At the PBEsol level, Ag3 In4 [No. 139] (uniaxial strain ∥ [001]: +0.75%) shows a calculated band gap of 0.00 eV.